AgIn(SeO4)2 (C2/m, no. 12)
functional: r2SCAN
high-frequency dielectric constant: 3.28
ionic part of the relative permittivity: 5.10
refractive index (RI): 1.81
birefringence Δn: 0.073
reflectivity below the band gap: 0.083
electronic polarizability: 18.0 Å³ per formula unit

Mg4MnO5 (C2/m), at 600 K
functional: r²SCAN+U
κ_lat: 8.0 W/mK
kL (no isotope scattering): 8.1 W/mK
κL at 100 nm grain size: 5.9 W/mK
lattice contribution to the thermal diffusivity: 2.0 mm²/s
ρc_v: 4.00 MJ/(m³ K)
Cv-weighted anharmonic phonon linewidth as % of frequency: 3.1

GeS2 (I-42d, no. 122)
functional: r2SCAN
band gap energy Eg at T = 300 K (r2SCAN): 2.57 eV
measured: GeS2 (amorphous, glass): optical gap 3.2 eV (approximate)

GeAs (R3m, no. 160), temperature: 300 K
functional: r²SCAN+rVV10
ω at 50% κph accumulation (100 nm grains): 77 1/cm
ω at 90% κph accumulation (100 nm grains): 120 1/cm

Sr2YTaO6 (P21/c), at 300 K
functional: r2SCAN
wavenumber below which vibrational modes carry 50% of the heat current: 60 1/cm
wavenumber below which vibrational modes carry 90% of the heat current: 201 1/cm

Ca2MgP2 (Cmc21)
functional: r2SCAN
ΔHf: -1.2 eV/atom

Cu2ZnSiTeSe3 (Cm, no. 8), temperature: 600 K
functional: r2SCAN
κ_lat: 2.4 W/mK
kL (no isotope scattering): 2.4 W/mK
κL at 100 nm grain size: 1.4 W/mK
lattice contribution to the thermal diffusivity: 1.3 mm²/s
ρc_v: 1.82 MJ/(m³ K)
Cv-weighted anharmonic phonon linewidth as % of frequency: 5.1

BiO(IO3) (Pca21, no. 29)
functional: r²SCAN and r²SCAN+rVV10
remark: signs depend on the cell's orientation
linear electrooptic coefficient r33 (electronic only): 1.40 pm/V
linear electrooptic coefficient r13 (electronic only): 1.49 pm/V
linear electrooptic coefficient r51 (electronic only): 1.49 pm/V
linear electrooptic coefficient r42 (electronic only): -0.36 pm/V
linear electrooptic coefficient r23 (electronic only): -0.40 pm/V